DFT results

* O<sub>4</sub>SiTi (space group Cmmm, No. 65): rigid-ion Morse (force field) average volume per atom 9.4 Å³ per atom
* AgLiP<sub>2</sub>Sr<sub>2</sub> (space group P-6m2, No. 187): MACE-MPA-0 (machine-learned potential) average volume per atom 23.0 Å³ per atom
* NbSe<sub>4</sub>Te (space group C2/c, No. 15): rVV10 average volume per atom 26.0 Å³ per atom
* AgScSe<sub>2</sub> (space group P-3m1, No. 164), 2 GPa: PBEsol average volume per atom 20.3 Å³ per atom